Calculated properties

We ran PET-OMAD-S (machine-learned potential) on the Mg_Hf defect in Hf2Ge (space group I4/mcm) (1 of 16 replaced) and found that its ΔE_sub is 1.26 eV.